Computed values

formula  space group  system  method  remark  result
alpha-quartz SiO2  P3221  C on Si's site next to P on Si's site, charge +1, C1 symmetry  r2SCAN  -  mean C–O distance (defect C to 3 O neighbours) 1.281 Å; shortest P–O bond length at the defect 1.463 Å; total magnetic moment (spin contribution) 0 μB
sapphire (aluminum(III) oxide)  -  C$_{Al}$–Zn$_{Al}$, charge state 0, C1 symmetry  PBEsol at r2SCAN's lattice  -  mean C–O distance (defect C to 3 O neighbours) 1.299 Å
monoclinic gallium sesquioxide  -  C$_{i}$ defect, defect charge +4, Cs point symmetry  r2SCAN  further local modes may be missing  mean C–O distance (defect C to 3 O neighbours) 1.292 Å; total magnetic moment (spin contribution) 0 μB